Calculated properties

At the PBEsol on r2SCAN+rVV10 geometries level, rutile-structured TiO₂ with 2 aluminum substituted for titanium and 1 missing oxygen atom per 8 formula units (lowest arrangement found, (110) film strained 50% of the way to the lattice of RuO2, space group Cm, the ideal rutile cell's axes a ≤ b) (remark: this method missed its lab check) shows an optical permittivity along a of 5.65, an optical permittivity along b of 5.65 and an optical permittivity along c of 6.50. According to PBEsol, Zr-doped SrTiO₃ perovskite (1 Zr replacing Ti per 4 f.u.) ((001) film clamped to the lattice of SrRuO3, space group P1, pseudocubic axes a ≤ b) (remark: the same calculation in PBEsol on the r2SCAN+rVV10 structure missed its lab check; functionals give different space groups; for one orientation of the dopants) has an optical permittivity along a of 5.72, an optical permittivity along b of 5.72 and an optical permittivity along c of 5.48.